First-principles data

At the HSE06 ΔSCF on r2SCAN+rVV10 geometries level, a C atom (in C2H5S; bonded to 3 H and C) of the adsorbed product of the step OH* + EtSH → SEt* + H2O on hydroxylated (-111) surface of monoclinic HfO2 with 2.3 terminal and 2.3 bridging OH groups per nm² (adsorbate coverage of 0.76 per nm²) (remark: not checked against measurements; the product may have lower forms) shows a core-level C 1s binding-energy shift (relative to C bonded to 3 H and C in gaseous EtSH) of -1.23 eV.
At the harmonic transition-state theory on r2SCAN+rVV10//rev-vdW-DF2 level, the surface reaction AlH2I_ads → AlHI_ads + H_ads on IrAl(110), Al/Ir termination (remark: the same calculation in rev-vdW-DF2 missed its lab check on barriers; a bond is so stretched that an adsorbate may be little more than its pieces) shows a log10 of the forward rate constant in s⁻¹ (200 °C) of 12.4, a log10 of the forward rate constant in s⁻¹ (300 °C) of 12.6, a log10 of the forward rate constant in s⁻¹ (400 °C) of 12.7 and a log10 of the backward rate constant in s⁻¹ (300 °C, per site at unit coverages) of 10.0.